Calculated properties

We ran DFT-r2SCAN on YCu7O12 in Im-3 and found that its net spin moment is 0.0 μB/atom.

We ran r²SCAN+rVV10 on ZnAu2SiS4 in P-42c and found that its computed band-gap energy is 3.1 eV.

When Sr₂InO₃Cl in P4̄2₁m is calculated with DFT-HSE06, the computed lowest direct bandgap is 3.66 eV and the computed energy gap including spin-orbit interaction is 3.66 eV.

When NaBi2FeO6 in R3 is calculated with r²SCAN+U+rVV10, the max. atomic moment is 3.96 μB, the Js is 0.00 T and the min(E_non-FM) − EFM is -3 meV per magnetic atom.

We ran DFT-r2SCAN on the (101) face of ScPtGe in Pnma (slab: large) and found that its r2SCAN-calculated oxygen adsorption energy ΔE_O is -1.33 eV.

We ran r²SCAN+rVV10 on MgCd₂As₆O₁₈ in R3̄m and found that its shear modulus of elasticity is 75 GPa and its modulus of elasticity in tension is 195 GPa.

We ran r²SCAN+U on MnO₂ in Pbcn and found that its ΔEf is -1.8 eV atom⁻¹. Measurements on MnO2 (pyrolusite, β, P42/mnm) find a formation enthalpy of -520.03 kJ/mol.

We ran DFT-r2SCAN on the (211) surface of RhSn2 in I4/mcm and found that its surface energy σ is 0.9 J/m^2.